First-principles data

Task: estimate the GGA-PBEsol result for the (11-20) surface of RuIr (R-3m) (6.8 Å film).
Answer: electronic DOS in a window of about ±0.2 eV centered on the Fermi energy 1.397 states/eV per atom

Task: estimate the AM05 result for Ga substituting for Sn in ZrSnS2Se2 (P3m1) (1 in 4) (remark: doubtful).
Answer: total magnetization of the cell 0.015 μB and maximum local spin moment 0.004 μB

Q: What does r²SCAN give for the Sc2Ni2In(100) surface (P4/mbm, tetragonal) (film 3.5 angstroms in thickness) (remark: doubtful)?
A: The electronic DOS in a window of about ±0.2 eV centered on the Fermi energy is 0.739 states/eV per atom.

Task: estimate the SCAN result for CsCrAs2Te7 (C2) (remark: doubtful).
Answer: m_e* 0.26 m₀

Q: What does GGA-PBE give for the γ-TeO2(010) surface (P212121, orthorhombic) (film 10.2 angstroms in thickness)?
A: The average nearest-neighbor distance is 1.892 Å, the slab thickness between the outermost nuclei is 9.504 Å and the shortest interatomic contact is 1.812 Å.

Q: What does GGA-PBE give for the W3MoSi8(010) surface (Cmmm, orthorhombic) (film 7.9 angstroms in thickness)?
A: The average nearest-neighbor distance is 2.549 Å, the slab thickness between the outermost nuclei is 6.376 Å and the shortest interatomic contact is 2.528 Å.

As measured, InN (P63mc) has an electron affinity of 5.8 eV (approximate).
Q: What does HSE give for the (11-20) surface of wurtzite InN (P63mc) (7.1 Å film)?
A: The electron affinity is 4.58 eV.

Q: What does GGA-PBE give for RuNi2Si6 (I4/mmm, tetragonal) (remark: without LO-TO splitting)?
A: The highest optical phonon frequency at Γ is 388 1/cm.

Q: What does GGA-PBE give for the orthorhombic SrCuO2(001) surface (film 4.0 angstroms in thickness)?
A: The average nearest-neighbor distance is 1.995 Å, the slab thickness between the outermost nuclei is 2.377 Å and the shortest interatomic contact is 1.830 Å.

Task: estimate the LDA result for Ti3Co3SiGe2 (P-6, hexagonal).
Answer: net spin moment 0.00 μB per atom

Task: estimate the MACE-MPA-0 (machine-learned potential) result for the La2Rh2Cd(100) surface (P4/mbm, tetragonal) (film 11.4 angstroms in thickness).
Answer: specific surface energy 0.88 J m⁻²

Task: estimate the GGA-PBE result for a sheet of IrAsI (P3m1, trigonal) (4 monolayers) (remark: doubtful).
Answer: work function φ 4.35 eV

Task: estimate the GGA-PBE result for the WMoGeSi3(010) surface (Amm2, orthorhombic) (film 4.6 angstroms in thickness).
Answer: average nearest-neighbor distance 2.548 Å, slab thickness between the outermost nuclei 2.952 Å and shortest interatomic contact 2.509 Å

Task: estimate the LDA result for V_Ti (q = 0) (next to 6 N) in Ti3CN2 (P-3m1, trigonal) (24-atom supercell, referenced to the pure elements) (remark: doubtful: it includes the strain energy of another functional's geometry).
Answer: ΔE_f 4.97 eV

Q: What does r²SCAN give for the SnGe(11-20) surface (R-3m, rhombohedral) (4.4 Å slab, dangling bonds saturated with H)?
A: The electron affinity is 3.52 eV.

Task: estimate the GGA-PBE result for Pb4S2SeTe (C2/m, monoclinic) (remark: doubtful: it includes the strain energy of another functional's geometry).
Answer: formation energy from the elements -0.51 eV per atom

Q: What does LDA give for Sc substituting for Zr in ZrCo2 (Fd-3m) (1 in 8)?
A: The unit-cell parameter a is 6.732 Å, the average bond length at the dopant site (16 nearest neighbors) is 2.816 Å and the relative change in mean atomic volume is -0.387 %.

Task: estimate the GGA-PBEsol result for a (111) film of Rh (about 11 Å thick, with Ni for the outermost Rh).
Answer: work function φ 4.93 eV

Q: What does GGA-PBEsol give for In_Pb in Li3Pb (Fm-3m, cubic) (on 1 of 8 sublattice sites) (remark: doubtful)?
A: The ΔE_sub is 0.29 eV.

Q: What does GGA-PBEsol give for V_Mo (q = 0) (next to 9 Al and 3 Cu) in TaMo2CuAl7 (Cm, monoclinic) (calculated in a cell of 33 atoms)?
A: The electronic DOS in a window of about ±0.4 eV centered on the Fermi energy is 0.421 states/eV per atom.

Q: What does r²SCAN+D4 give for B2 MgAu (Pm-3m, cubic) (remark: doubtful: it includes the strain energy of another functional's geometry)?
A: The formation energy from the elements is -0.61 eV per atom.

Task: estimate the rVV10 result for a sheet of GeBi2S2Te2 (R3m, rhombohedral) (2 monolayers).
Answer: average nearest-neighbor distance 2.890 Å, thickness d from the bottommost to the topmost atom 24.61 Å and average interlayer spacing 13.58 Å

Task: estimate the LDA result for the ThCr2Si2-type BaPd2As2(100) surface (film 8.9 angstroms in thickness) (remark: doubtful: it includes the strain energy of another functional's geometry).
Answer: specific surface energy 0.96 J m⁻²

Task: estimate the GGA-PBE result for Mn_Co in CoAl7 (P-1, triclinic) (on 1 of 4 sublattice sites) (remark: doubtful: it includes the strain energy of another functional's geometry).
Answer: ΔE_sub 0.26 eV